DFT results

RbK2Np3S8 in Cm by r2SCAN+rVV10 shifted to the HSE06 gap -> index of refraction at 14° to the a-axis for a wavelength of 589 nm 2.01, b-axis refractive index at 589 nm 2.37, 589 nm refractive index for polarization 47° off the c-axis 2.18
La2TiPd3Sn4 in P-4m2 by r²SCAN -> volume 23 Å³ per atom
Ir2Al8Si in C2/m, No. 12 by r²SCAN -> orbital-resolved DOS at E_F for Ir 5d (eV⁻¹ per Ir atom) 0.14, orbital-resolved DOS at E_F for Al 3p (eV⁻¹ per Al atom) 0.16, orbital-resolved DOS at E_F for Si 3p (eV⁻¹ per Si atom) 0.25
K2CuH2F8 in P21/c, No. 14 by r²SCAN -> magnetization 0.067 T
C18H6Ca3O12 in R-3, No. 148 by HSE -> calculated smallest direct band-gap energy E_g,dir 4.52 eV, calculated band gap with SOC 4.52 eV
LaNi2Si in P63/mmc, No. 194 by r²SCAN -> orbital-resolved DOS at E_F for La 5d (eV⁻¹ per La atom) 0.70, orbital-resolved DOS at E_F for La 4f (eV⁻¹ per La atom) 0.062, orbital-resolved DOS at E_F for Ni 3d (eV⁻¹ per Ni atom) 0.47, orbital-resolved DOS at E_F for Si 3p (eV⁻¹ per Si atom) 0.34
BaAg2GeTeS3 in P1, No. 1 by r2SCAN+rVV10 -> average Ag Bader charge 0.31 e, average Ba Bader charge 1.50 e, average Ge Bader charge 1.20 e, average Te Bader charge -0.52 e, average S Bader charge -0.93 e
InSn4 in Immm, No. 71 by r²SCAN -> minimum In–Sn interatomic distance 3.23 angstrom, minimum Sn–Sn interatomic distance 3.25 angstrom
Sr2MgIr3As4 in P-4m2 by r²SCAN -> minimum Ir–As interatomic distance 2.46 angstrom, minimum Mg–As interatomic distance 2.64 angstrom, minimum Sr–As interatomic distance 3.28 angstrom
Y2Ru4Ge3P in P4mm, No. 99 by r²SCAN -> average Y Bader charge 1.78 e, average Ru Bader charge -0.59 e, average Ge Bader charge -0.20 e, average P Bader charge -0.59 e
Fe7P4 in P-6m2, No. 187 by r²SCAN -> orbital-resolved DOS at E_F for Fe 3d (eV⁻¹ per Fe atom) 0.52, orbital-resolved DOS at E_F for P 3p (eV⁻¹ per P atom) 0.073
ordered Zr0.5Ti0.5Cr2 in F-43m, No. 216 by r²SCAN -> interband part of Im ε(ω) at a photon energy of 3 eV 20, interband part of Im ε(ω) at a photon energy of 5 eV 9.5
Rb3Mg2SnF9 in P-3m1, No. 164 by r2SCAN+SOC -> VB spin splitting 0.00 meV, valence-band spin-splitting strength α_v 0.00 eV Å, conduction band spin-splitting energy 0.00 meV, spin-splitting strength α in the conduction band 0.00 eV Å
GdCoGa2 in Cmmm by r²SCAN -> modulus of rigidity 47.5 GPa, elastic modulus 122 GPa, transverse contraction ratio 0.28, calculated density 8.10 g/cc, bulk modulus 92.0 GPa, A^U 0.40
C16H8O9Sn3 in P-1 by r2SCAN+rVV10 -> Sn 5s electron count per atom (filled states) 1.7, mean energy of the filled tin 5s states measured from the valence band edge -3.64 eV, Sn 5p electron count per atom (filled states) 1.1, mean energy of the filled tin 5p states measured from the valence band edge -2.95 eV, H 1s electron count per atom (filled states) 0.7, mean energy of the filled hydrogen 1s states measured from the valence band edge -5.99 eV
Ti2V2Mo in C2/m, No. 12 by r²SCAN -> volume 15 Å³ per atom